{"compound": "amorphous SiO2 with 2.1 OSiMe3 and 2.1 OH per nm²", "system": "O atom (in CH2O2; bonded to C, and to Si of the surface) of reacted HCOOH (turned into C2H5O2 (with CH3 from the slab, on Si)), surface concentration Γ = 0.69 nm⁻²", "method": "r2SCAN on r2SCAN+rVV10 geometries", "remark": "one small patch, and a learned potential made the glass; the surface is metastable, as it has a lower form; other products may be lower", "ground-state q_Bader(O) [e]": -1.40, "net Bader charge of the core-ionized oxygen atom, core-hole charge included [e]": -0.79, "screening electrons gained by the adsorbate with the core hole (Bader count, which overstates charge transfer)": 0.38}